Computed values

PBE0-D3(BJ)//ωB97X-D3(BJ) run on dissociative (e,2e) reaction of gas-phase BOCl leading to neutral BO and the Cl⁺ ion (remark: not checked against measurements) finished: reaction threshold energy from thermochemistry at 0 K = 18.14 eV
r2SCAN+rVV10 run on (1̄11)-oriented monoclinic HfO₂ after surface hydroxylation (2.3 × 10¹⁴ terminal and 2.3 × 10¹⁴ bridging OH groups/cm²), surface Hf atom (bonded to 6 O, and to F of the adsorbate; 1.9 Å below the adsorbate-free surface's top heavy atom) beside intact adsorbed hexafluoroacetylacetone (enol), areal coverage of 0.76 per square nanometer (remark: at best metastable, as a reacted form is lower; a bond of the surface opens) finished: shortest Hf–O bond length = 2.00 Å, maximum bond distance r_max(Hf–O) = 2.24 Å, bond length between surface Hf and adsorbate F = 2.49 Å
transition-state theory on ωB97M-V//r2SCAN+rVV10 run on amorphous TiO₂ with 4.1 OH/nm², reaction O-H* + Ru(tmm)(CO)3 → O-Ru(CO)3(tmm·H)* (Ru(tmm)(CO)3 = tricarbonyl(trimethylenemethane)ruthenium) at a full inhibitor layer of acetic acid (bound by AcOH + OH* → C2H3O2* + H2O; 4.1 per nm²), less one molecule per cell,, A = 1.46 nm², P = 10 Pa (remark: not checked against measurements; one patch of a glass that a learned potential made; the product can fall back, so it assumes a further step that takes 1 s; with estimated vibrations) finished: log10 of the net turnover frequency in s⁻¹ at 150 °C, neglecting competing reactions = -7.1, log10 of the net turnover frequency in s⁻¹ at 250 °C, neglecting competing reactions = -6.0, log10 of the net turnover frequency in s⁻¹ at 350 °C, neglecting competing reactions = -5.7
HSE06-D3(BJ)//r2SCAN+rVV10 run on α-cristobalite SiO2(101) with 4.9 Si-H per nm², etch step (*O)3SiH + HF(g) → (*O)3SiF + H2(g) (HF replacing H), simulation cell of 1.63 nm² (remark: r2SCAN+rVV10 missed its lab check on barriers) finished: E_act (adsorbed reactants → TS) = 1.59 eV, TS energy relative to isolated reactants = 1.32 eV, reverse activation energy relative to the adsorbed products = 2.73 eV
a mean-field microkinetic model on optB88-vdW//rev-vdW-DF2 (worse than guessing on published processes) run on thermal ALD of TiSi2 on Si-terminated C54-TiSi2(111) from TiBr4, then SiH4, doses: 10 Pa for 2 s then 100 Pa for 10 s, with 5 s purges (remark: this model missed its lab check; some by-products' volatility is assumed; saturation is unsure, as dense layers rebuild the surface; self-limited growth) finished: net Si GPC at 300 °C = 5.0 atoms/nm², net Ti GPC at 300 °C = 2.5 atoms/nm², net Si GPC at 400 °C = 4.6 atoms/nm², net Ti GPC at 400 °C = 2.3 atoms/nm²
RPBE//rev-vdW-DF2 run on loss of one O atom from adsorbed CF₃C(O)O to the Ru(0001) surface, leaving CF₃CO* and O* finished: energy barrier for the surface reaction from the adsorbed initial state = 1.11 eV
HSE06 on r2SCAN geometries run on P-4m2 phase of Si₃Ge in which antimony substitutes for 4.17% of the silicon atoms (1.5×10²¹ dopants per cm³), ordered alloy, periodic array of neutral dopants, site beside 2 Si and 2 Ge, at the undoped r2SCAN lattice, site symmetry mm2, no spin-orbit coupling (remark: this method missed its lab check; another form is close in energy, and other methods may prefer it) finished: optical effective mass of the undoped host in the rigid-band approximation at the same electron concentration = 0.446 m_e, unscreened plasma energy Ep for an equal density of conduction electrons in the frozen band structure of the undoped crystal = 2.16 eV
rev-vdW-DF2//r2SCAN+rVV10 run on H/AlN(0001), reaction NH3(g) + H* → NH2* + H2(g) (exchange with a surface group; the molecule's H atom bonds to the surface group's H atom, and the rest of the molecule stays on the surface) at a surface Al atom, H-covered to 0.75 monolayer, 1.00 nm² periodic surface cell (remark: not checked against measurements) finished: energy of adsorption before reaction, with negative values for bound states = -2.52 eV, reaction energy after desorption of the gaseous product, relative to the separated reactants = -1.46 eV, energy of the adsorbed products relative to the separated reactants, before desorption = -1.77 eV, E_des of the gaseous product = 0.31 eV
r2SCAN run on amorphous indium gallium zinc oxide with an atomic ratio of In:Ga:Zn = 2:2:1, Ga atom (bonded to 5 O; 3.93 Å from the defect) at interstitial H (charge -1; as H on metal; nearest metals Zn at 1.6 Å, In at 1.9 Å, In at 3.0 Å, Zn at 3.3 Å and Zn at 3.3 Å) (remark: not checked against measurements; a learned potential made the glass; usually not the lowest form at this charge; includes a lasting rearrangement of the glass; without the cell's charged background, about 0.2 eV higher per unit of positive charge; with the core hole its sign may differ) finished: initial-state Ga 1s core-level binding energy shift relative to the Ga average in the defect-free film = 0.16 eV, initial-state contribution to the Ga 1s binding energy shift, referenced to the same atom with no defect present = 0.14 eV
scalar-relativistic ωB97M-V run on single gas-phase pair of neutral V and Tl atoms, lowest-energy state found, separate α and β spatial orbitals (remark: unlike r2SCAN's) finished: 2M_S at R = 1.1 Å = 2, 2M_S at R = 1.4 Å = 6, 2M_S at R = 2.2 Å = 4, 2M_S at R = 2.4 Å = 4
HSE06 on r2SCAN+rVV10 geometries run on Y-doped wurtzite AlN with Y on 16.7% of cation sites, filling adjacent (0001) planes one after another, mechanically free, Al₄₀Y₈N₄₈ cell, lowest of the unconstrained pathways found for reversing the polarization of 48 formula units (remark: not checked against measurements) finished: energy barrier to polarisation reversal, ΔEb = 49.9 meV per formula unit
RPBE ΔSCF on r2SCAN+rVV10 geometries run on bare Cu(111), F atom (bonded to 2 Cu of the surface) of intact adsorbed IF5, coverage 1.14 per nm² (remark: its lab check passed, but had no case like this; partly dissociated, with a bond stretched by over 18%) finished: Fermi-referenced F 1s XPS binding energy calibrated to a single measured peak = 682.99 eV
optB88-vdW//rev-vdW-DF2 run on CH3I adsorbed on Al-terminated Al3Ti(110) (remark: the same calculation in rev-vdW-DF2 missed its lab check) finished: surface binding energy of the adsorbate, Eb (negative if bound) = -0.47 eV, formation energy E_f with respect to gaseous CH₄, HI and H₂ = 0.16 eV
PBEsol + Boltzmann transport with a constant mean free path run on beta-PdBi₂, r2SCAN-relaxed structure (remark: the same calculation in r2SCAN missed its lab check; without dispersion, so weakly bound layers or chains may lie too far apart; the lattice has imaginary phonons at 295 K in one or more functionals) finished: 1/(e·abs(mean RH)) at 295 K = 2.61 ×10²² cm⁻³, μH/λ at 295 K (mean free path λ in nm) = 1.94 cm²/Vs
r2SCAN+rVV10 run on a free-standing (001) film of 6 cation layers cut from monoclinic (P21/c) ZrO2, with 1 × (O replaced by NH) on each face per 27 Å² cell (remark: not checked against measurements) finished: interlayer spacing between cation layers 1 and 2 (numbered from the surface, averaged over both faces) = 2.636 Å, interlayer spacing between cation layers 2 and 3 (numbered from the surface, averaged over both faces) = 2.650 Å, interlayer spacing between cation layers 3 and 4 (numbered from the surface, averaged over both faces) = 2.645 Å
HISS run on oxygen vacancy with incorporated selenium near the interface of amorphous SiO₂ on amorphous InGaZnO₄, model 2, 0.5 angstroms inside the InGaZnO₄ (amorphous) from interface 1 (remark: one site in one model; shallow levels aren't counted; includes a wider rearrangement of the stack) finished: equilibrium charge state for EF = E_VBM of a-InGaZnO₄ = 2 e, charge state of lowest formation energy at the conduction band minimum of amorphous InGaZnO₄ = 0.00 e
RPBE run on Ti substituting for Mo at the (112)[1-10] symmetric tilt grain boundary in C11b MoSi2, one solute atom per 0.82 nm² (remark: not checked against measurements) finished: Rice-Wang change in work of separation per solute atom, solute at its most stable site on either fracture surface (negative if embrittling) = 0.11 eV
r2SCAN run on coincidence interface of B20 CoSi(001) with Ta-terminated WC-type TaN(0001), lattices matched 8:21 by surface cells, in-plane rotation 0°, TaN lattice strained to fit by -0.5% and -1.5% (remark: an idealized interface; the interface was relaxed in a higher electronic state) finished: minimum interfacial Co-N distance = 3.55 Å, minimum interfacial Co-Ta distance = 2.39 Å, minimum interfacial Si-N distance = 3.57 Å, minimum interfacial Si-Ta distance = 2.43 Å
ωB97M-V//ωB97X-D3(BJ) run on InH(NH₂)⁻ formation by electron attachment to gas-phase InH₂(NH₂) with loss of a neutral hydrogen atom (remark: not checked against measurements; a structure keeps a stray imaginary mode) finished: reaction threshold energy from thermochemistry at 0 K = 1.57 eV
r2SCAN run on low-density amorphous InGaZnO₄ (5.53 g/cm³), In atom (bonded to 5 O; 3.48 Å from the defect) at interstitial H (charge +1; as a hydroxyl; nearest metals In at 2.5 Å, Zn at 2.6 Å, In at 2.6 Å, Zn at 2.7 Å and Ga at 2.9 Å) (remark: such values missed their lab check, which had only other elements; a learned potential made the glass; includes a lasting rearrangement of the glass) finished: QCC C_Q for In-115 = 161 MHz, asymmetry ηQ of the quadrupole coupling tensor = 0.72
r2SCAN+rVV10 run on clean Mo(110) surface, MoOCl4 adsorbed on a full inhibitor layer of acetylacetone (enol) (bound by Hacac → C5H7O2* + ½ H2; 3.3 per nm²), less one molecule per cell,, A = 1.54 nm² per cell finished: shortest distance from the molecule's Cl to the surface's Mo = 2.53 Å, shortest distance from the molecule's O to the surface's Mo = 2.02 Å, precursor Mo height above the top non-hydrogen atom of the undisturbed layer = -0.1 Å, sum of the Bader net atomic charges over the adsorbed molecule = -1.86 e
r2SCAN+rVV10 run on two-layer PtSe₂ in antiparallel alignment with one layer translated half the way from AbC AcB to AbC BaC stacking, compressed along the stacking direction at 4 GPa, stacking written bottom first, anions in caps (remark: not checked against measurements) finished: energy (enthalpy) change on going from AbC AcB to this stacking = 61.02 meV per unit cell, d_int (distance between the layers' facing atomic planes) = 2.691 Å
rev-vdW-DF2 run on formation of SiH₃* and H* from SiH₄* on the Co/Si-terminated CoSi(100) slab with Cl preadsorbed at an areal density of 8.5 nm⁻², in-plane cell area 1.17 nm² (remark: not checked against measurements; the surface itself rearranges) finished: reaction energy relative to isolated adsorbed species, without coadsorbate interactions = 0.15 eV
RPBE//r2SCAN+rVV10 run on H-covered diamond(100) at 15.8 H atoms/nm², starting from the clean (2×1) symmetric-dimer surface, removal of one surface atom as CH(g), surface area of 1.01 nm² per cell (remark: not checked against measurements; an upper bound; r2SCAN+rVV10's magnetism here may be an artefact) finished: energy required for removal at the least strongly held site found, any ligands being taken from the surface = 10.03 eV
PBE0-D3(BJ)//ωB97X-D3(BJ) run on gas-phase dissociative electron attachment e⁻ + TiCl3(NHtBu) → TiCl2(NHtBu) + Cl⁻ (remark: not checked against measurements) finished: reaction threshold energy from thermochemistry at 0 K = 0.54 eV
HSE06 run on MgO, La dopant on a Mg site, charge state +1 finished: separation between the lanthanum atom and each of its 6 nearest oxygen atoms = 2.26 Å, force constant k of the La–O stretch (6 nearest O atoms) = 8.4 eV/Å²
rev-vdW-DF2 run on BN adsorbed on Si-terminated NiSi2(111) (remark: this method missed its lab check) finished: formation energy E_f with respect to gaseous BH₃, NH₃ and H₂ = -0.09 eV
harmonic transition-state theory on optB88-vdW//rev-vdW-DF2 run on reaction Ti(N(CH3)2)2Cl2* → Ti(N(CH3)2)Cl2* + N(CH3)2* on N/Ti-terminated TiN(100) (remark: the same calculation in rev-vdW-DF2 missed its lab check on barriers) finished: log10 of the forward rate constant in s⁻¹ at 200 °C = -3.2, log10 of the forward rate constant in s⁻¹ at 300 °C = -0.2, log10 of the forward rate constant in s⁻¹ at 400 °C = 1.9, log10 kb (s⁻¹ per site, unit coverages) at 300 °C = 6.5, log10 of the reactive uptake coefficient per gas-surface collision at T = 300 °C = 0.0
r2SCAN-D4/SMD//B3LYP-D4 run on reaction Ge(SiH₃)F₂-H + F⁻ (Ge-H cleavage, aqueous, SiGe cluster model), 1 M etchant, 3 more waters treated explicitly, associative channel (remark: this method missed its lab check; ωB97M-V's barriers for Ge and SiGe are far above those from measured etch rates) finished: largest free energy barrier at 25 °C measured from the reactants or any preceding minimum = 105.0 kJ/mol, log10 of the Eyring rate constant per bond (s⁻¹) at 25 °C and 1 M etchant = -5.6
PBEsol ΔSCF on r2SCAN+rVV10 geometries run on H-covered Si(100)-p(2×1) with all dimers doubly occupied (one H per dimer Si), surface Si atom (bonded to H and 2 Si, and to C of the adsorbate; 0.1 Å above the adsorbate-free surface's top heavy atom; one of 2 alike) beside reacted 3-hexyne (inserted into a surface Si-Si bond), areal coverage of 0.85 per square nanometer (remark: other products may be lower) finished: Si 2p3/2 core ionization energy (relative to the vacuum level of the surface with no adsorbate, calibrated using one experimental peak) = 104.29 eV, silicon 2p3/2 core-electron binding energy shift (ΔCEBE) from the same level in the substrate = 0.30 eV
scalar-relativistic PBE0 run on single gas-phase pair of neutral N and Ta atoms, lowest-lying state found, central collision (b = 0), energy in the centre-of-mass frame (remark: not checked against measurements; lacks spin-orbit coupling, which matters here) finished: apsis of the collision at 1 eV = 1.304 Å, apsis of the collision at 3 eV = 1.270 Å, apsis of the collision at 10 eV = 1.184 Å, apsis of the collision at 30 eV = 1.045 Å, apsis of the collision at 100 eV = 0.848 Å
scalar-relativistic Hartree-Fock run on single gas-phase pair of neutral Fe and Cd atoms, lowest-energy state found, separate α and β spatial orbitals (remark: unlike r2SCAN's) finished: 2M_S at R = 1.5 Å = 6, 2M_S at R = 1.6 Å = 6, 2M_S at R = 1.8 Å = 6, 2M_S at R = 2 Å = 6, 2M_S at R = 2.2 Å = 6